Calculated properties

We ran PBEsol+DMFT at 600 K with J = 0.95 eV and a fixed double counting on NbMn2Si (Fm-3m, cubic) (j: 0.95, double counting: fixed, bands: pbesol, kelvin: 600) and found that its magnetic-ion contribution to the states at the poorer edge of the DMFT gap (0 if there is no gap or a wide band sets it) is 0.00 %.